PBEsol on HSE06 geometries run on 4H-SiC, pair made of a scandium-for-silicon substitution and a titanium-for-silicon substitution (Sc_Si–Ti_Si), 4H polytype, charge 0, spin 1/2, on the quasi-cubic site of Si and the quasi-cubic site of Si, about C1 symmetry, nucleus: C with 3 Si at 1.86 to 1.88 Å and 1 Sc at 2.17 Å, with the most spin finished: isotropic ¹³C hyperfine coupling a = 32.5 MHz, axial ¹³C hyperfine coupling b (A∥ = a + 2b) = 31.6 MHz, net spin on the atom (in its Voronoi cell) = 0.337 electrons
r2SCAN on HSE06 geometries run on C [Fd-3m, No. 227], gold substitutional (Au_C), charge 0, spin 3/2, about Td symmetry, nucleus: C with 3 C at 1.49 Å and 1 Au at 1.91 Å, 1.91 Å from the atom with the most spin, mean of 4 alike (remark: in a test radical the isotropic part was over 25% off the all-electron value) finished: isotropic ¹³C hyperfine coupling a = 24.1 MHz, axial ¹³C hyperfine coupling b (A∥ = a + 2b) = 15.5 MHz